the reaction SiN(CH3)2* + H* → HN(CH3)2* + Si* on Si-terminated TaSi2(10-12) / harmonic transition-state theory on rev-vdW-DF2 (remark: this method missed its lab check on barriers; the saddle is only one stage's, and another may be higher; DFT didn't follow the whole path) / lg(k_f/s⁻¹) at 200 °C, site-normalised, unit coverages -1.8 / lg(k_f/s⁻¹) at 300 °C, site-normalised, unit coverages 0.9 / lg(k_f/s⁻¹) at 400 °C, site-normalised, unit coverages 2.7 / log10 of the reverse rate coefficient in s⁻¹ per surface site at 300 °C, for unit coverages of the reacting species 4.8
the reaction CCHCCHO* + O* → CCHCCO* + OH* on Ru(10-11) / harmonic transition-state theory on r²SCAN+rVV10//rev-vdW-DF2 (remark: the same calculation in rev-vdW-DF2 missed its lab check on barriers) / lg(k_f/s⁻¹) at 200 °C, site-normalised, unit coverages -5.2 / lg(k_f/s⁻¹) at 300 °C, site-normalised, unit coverages -2.0 / lg(k_f/s⁻¹) at 400 °C, site-normalised, unit coverages 0.2 / log10 of the reverse rate coefficient in s⁻¹ per surface site at 300 °C, for unit coverages of the reacting species 1.2
AlClF_ads → AlF_ads + Cl_ads on aluminum-terminated RuAl(100) / harmonic transition-state theory on rev-vdW-DF2 (remark: this method missed its lab check on barriers) / base-10 logarithm of the forward reaction rate constant in s⁻¹ at 200 °C 8.9 / base-10 logarithm of the forward reaction rate constant in s⁻¹ at 300 °C 9.6 / base-10 logarithm of the forward reaction rate constant in s⁻¹ at 400 °C 10.1 / log10 of the reverse rate coefficient in s⁻¹ per surface site at 300 °C, for unit coverages of the reacting species 11.1
CCCC* + C2* formation from open-chain C6* on Mo3Si(110) with Si termination, chain-C6: a chain of bare carbon atoms / harmonic transition-state theory on RPBE//rev-vdW-DF2 / base-10 logarithm of the forward reaction rate constant in s⁻¹ at 200 °C 2.9 / base-10 logarithm of the forward reaction rate constant in s⁻¹ at 300 °C 4.8 / base-10 logarithm of the forward reaction rate constant in s⁻¹ at 400 °C 6.1 / log10 of the reverse rate coefficient in s⁻¹ per surface site at 300 °C, for unit coverages of the reacting species 4.7
MoO2Br2_ads + AlH3_ads → AlH3Br_ads + MoO2Br_ads over Mo(110) / harmonic transition-state theory on r²SCAN+rVV10//rev-vdW-DF2 (remark: the same calculation in rev-vdW-DF2 missed its lab check on barriers; the path may rise further; only an estimate, as no saddle converged) / lg(k_f/s⁻¹) at 200 °C, site-normalised, unit coverages 3.4 / lg(k_f/s⁻¹) at 300 °C, site-normalised, unit coverages 4.9 / lg(k_f/s⁻¹) at 400 °C, site-normalised, unit coverages 6.0
elementary step HN(CH3)2* + * → CH3NHCH2* + H* on Cu(111) / harmonic transition-state theory on r²SCAN+rVV10//rev-vdW-DF2 (remark: the same calculation in rev-vdW-DF2 missed its lab check on barriers) / base-10 logarithm of the forward reaction rate constant in s⁻¹ at 200 °C 0.5 / base-10 logarithm of the forward reaction rate constant in s⁻¹ at 300 °C 2.8 / base-10 logarithm of the forward reaction rate constant in s⁻¹ at 400 °C 4.4 / log10 of the reverse rate coefficient in s⁻¹ per surface site at 300 °C, for unit coverages of the reacting species 8.1 / log10 of the fraction of gas-phase collisions with the surface that lead to reaction at 300 °C -5.2
CH3CH2CH3_ads → CH3CH2CH2_ads + H_ads on aluminum-terminated Al3Ta(110) / harmonic transition-state theory on optB88-vdW//rev-vdW-DF2 (remark: the same calculation in rev-vdW-DF2 missed its lab check on barriers) / base-10 logarithm of the forward reaction rate constant in s⁻¹ at 200 °C -4.4 / base-10 logarithm of the forward reaction rate constant in s⁻¹ at 300 °C -1.6 / base-10 logarithm of the forward reaction rate constant in s⁻¹ at 400 °C 0.3 / log10 of the reverse rate coefficient in s⁻¹ per surface site at 300 °C, for unit coverages of the reacting species 3.1 / log10 of the fraction of gas-phase collisions with the surface that lead to reaction at 300 °C -13.7
the reaction Al(C2H5)Cl* → Al(C2H5)* + Cl* on Al-terminated θ-CuAl2(001) / harmonic transition-state theory on optB88-vdW//rev-vdW-DF2 (remark: the same calculation in rev-vdW-DF2 missed its lab check on barriers) / base-10 logarithm of the forward reaction rate constant in s⁻¹ at 200 °C 8.3 / base-10 logarithm of the forward reaction rate constant in s⁻¹ at 300 °C 9.2 / base-10 logarithm of the forward reaction rate constant in s⁻¹ at 400 °C 9.8 / log10 of the reverse rate coefficient in s⁻¹ per surface site at 300 °C, for unit coverages of the reacting species 11.0
reaction Sc(Me-amd)(Cp)* → Sc(Cp)* + Me-amd* on Al/Sc-terminated Al3Sc(111), Me-amd: N,N'-dimethylacetamidinate / harmonic transition-state theory on optB88-vdW//rev-vdW-DF2 (remark: the same calculation in rev-vdW-DF2 missed its lab check on barriers; no saddle, and the path may rise further) / base-10 logarithm of the forward reaction rate constant in s⁻¹ at 200 °C 5.0 / base-10 logarithm of the forward reaction rate constant in s⁻¹ at 300 °C 6.2 / base-10 logarithm of the forward reaction rate constant in s⁻¹ at 400 °C 7.0 / log10 of the reverse rate coefficient in s⁻¹ per surface site at 300 °C, for unit coverages of the reacting species 12.3
surface reaction CHCHCCHC(ads) → CHCCCHC(ads) + H(ads) on C49-TiSi2(021) with Si termination (lattice parameters a < c < b) / harmonic transition-state theory on RPBE//rev-vdW-DF2 (remark: the saddle has no imaginary mode on a rigid slab) / base-10 logarithm of the forward reaction rate constant in s⁻¹ at 200 °C -5.2 / base-10 logarithm of the forward reaction rate constant in s⁻¹ at 300 °C -1.9 / base-10 logarithm of the forward reaction rate constant in s⁻¹ at 400 °C 0.5
bond-breaking step that turns adsorbed PF3 into adsorbed PF2 plus fluorine adatom on Co/Si-terminated CoSi(100) / harmonic transition-state theory on r²SCAN+rVV10//rev-vdW-DF2 (remark: the same calculation in rev-vdW-DF2 missed its lab check on barriers; the slab's lower magnetic state isn't used) / base-10 logarithm of the forward reaction rate constant in s⁻¹ at 200 °C 3.3 / base-10 logarithm of the forward reaction rate constant in s⁻¹ at 300 °C 4.9 / base-10 logarithm of the forward reaction rate constant in s⁻¹ at 400 °C 6.1 / log10 of the reverse rate coefficient in s⁻¹ per surface site at 300 °C, for unit coverages of the reacting species 7.4 / log10 of the fraction of gas-phase collisions with the surface that lead to reaction at 300 °C 0.0
the reaction cyclo[CH2CH2CH2CH2CH]* → cyclo[CH2CH2CH2CHCH]* + H* on Ru/Si-terminated CsCl-type RuSi(110) / harmonic transition-state theory on r²SCAN+rVV10//rev-vdW-DF2 (remark: the same calculation in rev-vdW-DF2 missed its lab check on barriers) / base-10 logarithm of the forward reaction rate constant in s⁻¹ at 200 °C 8.0 / base-10 logarithm of the forward reaction rate constant in s⁻¹ at 300 °C 8.9 / base-10 logarithm of the forward reaction rate constant in s⁻¹ at 400 °C 9.5 / log10 of the reverse rate coefficient in s⁻¹ per surface site at 300 °C, for unit coverages of the reacting species 5.7
reaction Al(C2H5)(dmap)* → Al(C2H5)* + dmap* on Al/Ni-terminated NiAl(110), dmap: 1-dimethylamino-2-propoxide / harmonic transition-state theory on RPBE//rev-vdW-DF2 (remark: DFT didn't follow the whole path) / base-10 logarithm of the forward reaction rate constant in s⁻¹ at 200 °C -0.3 / base-10 logarithm of the forward reaction rate constant in s⁻¹ at 300 °C 2.0 / base-10 logarithm of the forward reaction rate constant in s⁻¹ at 400 °C 3.7 / log10 of the reverse rate coefficient in s⁻¹ per surface site at 300 °C, for unit coverages of the reacting species 8.5
CCHCCHC(a) → CHCCHC(a) + C(a) on the rhodium (111) surface / harmonic transition-state theory on RPBE//rev-vdW-DF2 / base-10 logarithm of the forward reaction rate constant in s⁻¹ at 200 °C 0.7 / base-10 logarithm of the forward reaction rate constant in s⁻¹ at 300 °C 2.9 / base-10 logarithm of the forward reaction rate constant in s⁻¹ at 400 °C 4.5 / log10 of the reverse rate coefficient in s⁻¹ per surface site at 300 °C, for unit coverages of the reacting species 2.6
dissociation of adsorbed Ti(C2H5)(CH3)Cl2 into adsorbed Ti(CH3)Cl2 and C2H5 on the Al-terminated Al3Ti(110) surface / harmonic transition-state theory on RPBE//rev-vdW-DF2 / base-10 logarithm of the forward reaction rate constant in s⁻¹ at 200 °C 9.5 / base-10 logarithm of the forward reaction rate constant in s⁻¹ at 300 °C 10.3 / base-10 logarithm of the forward reaction rate constant in s⁻¹ at 400 °C 10.9 / log10 of the reverse rate coefficient in s⁻¹ per surface site at 300 °C, for unit coverages of the reacting species 8.5
the reaction Mo((CH3)3CN)* → Mo(CH3C(CH2)(CH3)N)* + H* on Si-terminated Mo5Si3(110) / harmonic transition-state theory on optB88-vdW//rev-vdW-DF2 (remark: the same calculation in rev-vdW-DF2 missed its lab check on barriers) / base-10 logarithm of the forward reaction rate constant in s⁻¹ at 200 °C -8.5 / base-10 logarithm of the forward reaction rate constant in s⁻¹ at 300 °C -4.8 / base-10 logarithm of the forward reaction rate constant in s⁻¹ at 400 °C -2.2 / log10 of the reverse rate coefficient in s⁻¹ per surface site at 300 °C, for unit coverages of the reacting species -5.2
decomposition of adsorbed SiHOC(CH3)(CHC(CH3)(O)) to adsorbed acetylacetonate and adsorbed SiH on the silicon-terminated (011) surface of IrSi (indexed with b < a < c), acac: acetylacetonate / harmonic transition-state theory on RPBE//rev-vdW-DF2 (remark: a much lower path may exist) / base-10 logarithm of the forward reaction rate constant in s⁻¹ at 200 °C 3.1 / base-10 logarithm of the forward reaction rate constant in s⁻¹ at 300 °C 5.1 / base-10 logarithm of the forward reaction rate constant in s⁻¹ at 400 °C 6.5 / log10 of the reverse rate coefficient in s⁻¹ per surface site at 300 °C, for unit coverages of the reacting species 12.7
dissociation step Al(N(CH3)2)2I(ad) → Al(N(CH3)2)2(ad) + I(ad) on the Al-terminated γ-TiAl(110) slab / harmonic transition-state theory on rev-vdW-DF2 (remark: this method missed its lab check on barriers) / base-10 logarithm of the forward reaction rate constant in s⁻¹ at 200 °C 10.3 / base-10 logarithm of the forward reaction rate constant in s⁻¹ at 300 °C 10.7 / base-10 logarithm of the forward reaction rate constant in s⁻¹ at 400 °C 11.0 / log10 of the reverse rate coefficient in s⁻¹ per surface site at 300 °C, for unit coverages of the reacting species 11.0 / log10 of the fraction of gas-phase collisions with the surface that lead to reaction at 300 °C 0.0
SiF3I_ads → SiF3_ads + I_ads on silicon-terminated NbSi2(10-12) / harmonic transition-state theory on optB88-vdW//rev-vdW-DF2 (remark: the same calculation in rev-vdW-DF2 missed its lab check on barriers) / base-10 logarithm of the forward reaction rate constant in s⁻¹ at 200 °C 10.8 / base-10 logarithm of the forward reaction rate constant in s⁻¹ at 300 °C 11.0 / base-10 logarithm of the forward reaction rate constant in s⁻¹ at 400 °C 11.2 / log10 of the reverse rate coefficient in s⁻¹ per surface site at 300 °C, for unit coverages of the reacting species -0.2 / log10 of the fraction of gas-phase collisions with the surface that lead to reaction at 300 °C -2.0
the reaction Ta(N(CH3)2)3(NH3)* → Ta(N(CH3)2)2(NH3)* + N(CH3)2* on N-terminated ε-TaN(10-11) / harmonic transition-state theory on rev-vdW-DF2 (remark: this method missed its lab check on barriers) / base-10 logarithm of the forward reaction rate constant in s⁻¹ at 200 °C 8.6 / base-10 logarithm of the forward reaction rate constant in s⁻¹ at 300 °C 9.4 / base-10 logarithm of the forward reaction rate constant in s⁻¹ at 400 °C 9.9 / log10 of the reverse rate coefficient in s⁻¹ per surface site at 300 °C, for unit coverages of the reacting species -1.1
elementary step CH3CHC(O)CHCHCHCH* + * → CH2CHC(O)CHCHCHCH* + H* on Ni(111) / harmonic transition-state theory on optB88-vdW//rev-vdW-DF2 (remark: the same calculation in rev-vdW-DF2 missed its lab check on barriers; close to its periodic image, so may depend on the cell's size) / base-10 logarithm of the forward reaction rate constant in s⁻¹ at 200 °C 7.3 / base-10 logarithm of the forward reaction rate constant in s⁻¹ at 300 °C 8.3 / base-10 logarithm of the forward reaction rate constant in s⁻¹ at 400 °C 8.9 / log10 of the reverse rate coefficient in s⁻¹ per surface site at 300 °C, for unit coverages of the reacting species 6.1
the reaction CN* → C* + N* on Si-terminated tetragonal WSi2(112) / harmonic transition-state theory on RPBE//rev-vdW-DF2 (remark: a much lower path may exist) / base-10 logarithm of the forward reaction rate constant in s⁻¹ at 200 °C -16.3 / base-10 logarithm of the forward reaction rate constant in s⁻¹ at 300 °C -11.5 / base-10 logarithm of the forward reaction rate constant in s⁻¹ at 400 °C -8.2
bond-breaking step that turns adsorbed N(CH3)2 into adsorbed CH3NCH2 plus hydrogen adatom on Al/Ir-terminated IrAl(110) / harmonic transition-state theory on rev-vdW-DF2 (remark: this method missed its lab check on barriers) / base-10 logarithm of the forward reaction rate constant in s⁻¹ at 200 °C 9.7 / base-10 logarithm of the forward reaction rate constant in s⁻¹ at 300 °C 10.3 / base-10 logarithm of the forward reaction rate constant in s⁻¹ at 400 °C 10.7 / log10 of the reverse rate coefficient in s⁻¹ per surface site at 300 °C, for unit coverages of the reacting species 4.4
decomposition of CNH* into CN* and H* over Ni/Si-terminated NiSi(010) (lattice constants ordered b < a < c) / harmonic transition-state theory on r²SCAN+rVV10//rev-vdW-DF2 (remark: the same calculation in rev-vdW-DF2 missed its lab check on barriers) / base-10 logarithm of the forward reaction rate constant in s⁻¹ at 200 °C 5.0 / base-10 logarithm of the forward reaction rate constant in s⁻¹ at 300 °C 6.4 / base-10 logarithm of the forward reaction rate constant in s⁻¹ at 400 °C 7.4 / log10 of the reverse rate coefficient in s⁻¹ per surface site at 300 °C, for unit coverages of the reacting species 3.1